DFT results

| crystal | method | remark | result |
|---|---|---|---|
| single oxygen atom on the (110) face of tantalum | r2SCAN+rVV10 | - | distance to the nearest Ta atom (at its lowest site) 2.03 Å; height above the clean surface's outermost atom (at its lowest site) 1.12 Å; Bader charge (at its lowest site) -1.27 e; magnitude of its Hirshfeld spin moment (at its lowest site) 0.00 μB |
| isolated Mo adatom on a pseudomorphic Ta monolayer on W(110) | r2SCAN+rVV10 | the added element's arrangement is assumed | distance to the nearest Ta atom (at the easiest hop's saddle) 2.47 Å; height above the clean surface's outermost atom (at the easiest hop's saddle) 1.97 Å; Bader charge (at the easiest hop's saddle) -0.37 e; magnitude of its Hirshfeld spin moment (at the easiest hop's saddle) 1.18 μB |